amorphous SiO$_{2}$ (OH/Si = 1/6, modeled as Si$_{36}$O$_{75}$H$_{6}$), reaction Si-OH + HBr → Si-Br + H2O of one molecule with one Si-OH bond, one typical bond, r(Si–O) = 1.61 Å, CN(attacked Si) = 4 O, CN(leaving O) = 1 H + 1 Si, θ at O = 125° relative to the bond | r²SCAN on r²SCAN+rVV10 geometries (remark: barely checked against measurements; the glass is a bond-switching model; probably about 0.2 eV too low, to judge by coupled cluster on molecules; a higher saddle may lie on the way) | energy of the activated complex relative to the free gas and the bare glass: 1.39 eV | barrier to reaction from the molecule's energetically most favourable state beside the bond: 1.44 eV
amorphous phase of ZnSnO$_{3}$, reaction Zn-O + H2O → Zn-OH + H-O of one molecule with one Zn-O bond, at one 1.98 Å bond picked for a low product, with the attacked Zn bonded to 5 O, and the leaving O to 2 Zn and 2 Sn at angles of 94°, 102° and 108° to the bond | rev-vdW-DF2 on r²SCAN+rVV10 geometries (remark: barely checked against measurements; a learned potential made the glass; other bonds change too; probably about 0.2 eV too low, to judge by coupled cluster on molecules; the search is unsure in glasses with a metal; the attacked bond doesn't fully break) | energy of the activated complex relative to the free gas and the bare glass: 1.07 eV
amorphous phase of GeSe, reaction Ge-Se + CH3OH → Ge-OCH3 + H-Se of one molecule with one Ge-Se bond, for cleavage of one representative 2.42 Å bond between the attacked Ge, bound to 3 Se and 1 Ge, and the leaving Se, bridging 2 Ge at 93° | r²SCAN on r²SCAN+rVV10 geometries (remark: barely checked against measurements; a learned potential made the glass; probably about 0.2 eV too low, to judge by coupled cluster on molecules; leaves out any barrier to the bond's final parting; a higher saddle may lie on the way) | energy of the activated complex relative to the free gas and the bare glass: 3.03 eV | barrier to reaction from the molecule's energetically most favourable state beside the bond: 1.59 eV
non-crystalline Si$_{2}$N$_{2}$O with functional groups at areal densities of 1.7 nm⁻² (NH$_{2}$), 3.4 nm⁻² (OH) and 3.4 nm⁻² (NH), etch step (*NH)2(*O)SiF + HCl(g) → (*NH)(*O)SiClF + *NH2 (HCl breaking the Si-N back bond), Si–F = 1.59 Å, Si–O = 1.64 Å and Si–N = 1.69/1.71 Å at the reacting Si before scission of its 1.71 Å bond, 1.18 nm² supercell | r²SCAN+rVV10 (remark: this method missed its lab check on barriers; a higher saddle may lie on the way; its edge-sharing tetrahedra may be unusually reactive; one patch of a glass that a learned potential made; one site of one small amorphous model; the saddle covers only a later part of the step; the surface is metastable, as it has a lower form) | TS energy relative to isolated reactants: 0.13 eV